DD-RSH-CAM gives C-site Pt (Pt(C)) in 4H-SiC [P6₃mc, no. 186] (lattice site of multiplicity 2 and Wyckoff letter a, bonded to 4 Si, bond lengths averaging 1.89 Å) a closest platinum–silicon distance, charge state +2 of 2.24 Å, a displacement of Pt from the lattice site in charge state +2 of 0.28 Å, a closest platinum–silicon distance, charge state +1 of 2.23 Å, a displacement of Pt from the lattice site in charge state +1 of 0.28 Å, a closest platinum–silicon distance, charge state 0 of 2.25 Å and a displacement of Pt from the lattice site in charge state 0 of 0.47 Å. DFT-HSE06 predicts that Ge-site Pt (Pt(Ge)) in GeSi₃ [P-4m2, no. 115] (chemically ordered alloy) has a closest platinum–silicon distance, charge state +1 of 2.35 Å, a displacement of Pt from the lattice site in charge state +1 of 0.04 Å, a closest platinum–silicon distance, charge state 0 of 2.34 Å, a displacement of Pt from the lattice site in charge state 0 of 0.03 Å, a closest platinum–silicon distance, charge state -1 of 2.32 Å and a displacement of Pt from the lattice site in charge state -1 of 0.04 Å.